Calculated properties

hybrid DFT (HSE06) run on monoclinic cesium rubidium lead iodide CsRb3Pb4I12 in Pm (remark: doubtful: it includes the strain energy of another functional's geometry) finished: excess enthalpy over a mechanical mixture of Pnma CsPbI3 and Pnma RbPbI3 = 0.021 meV per atom
DFT-PBEsol run on rhombohedral lithium magnesium zinc hydride Li2MgZnH6 in R3, pressure: 3 GPa finished: wavenumber of the lowest-lying optical phonon at the Brillouin zone centre (negative if imaginary) = 149.5 1/cm, orientationally averaged electronic relative permittivity εr,∞ = 5.202, static refractive index n(0) averaged over directions = 2.281, signed birefringence (nε − nω) = 0.038
DFT-PBEsol run on zincblende SiGe in F-43m, uniaxial [110] strain of +2.25% finished: wavenumber of the lowest-lying optical phonon at the Brillouin zone centre (negative if imaginary) = 397.0 1/cm
DFT-PBEsol run on Rh4Ni2AlIn5 in I4/mmm finished: wavenumber of the lowest-lying optical phonon at the Brillouin zone centre (negative if imaginary) = 79.65 1/cm
BLYP run on MgPb2SSe2 in Cmc21 (remark: doubtful: it relaxed to a cell whose proportions differ from the given one's by over 8%) finished: V/N = 33.1 Å3/atom
DFT-PBEsol run on Ge3C in R3m finished: enthalpy of formation = 0.56 eV atom⁻¹
rVV10 run on YGaI4 in C2/m finished: V/N = 40.2 Å3/atom
HSE12s run on monoclinic W2SeS2Te in Cm, uniaxial [001] strain of +1% finished: calculated bandgap = 0.67 eV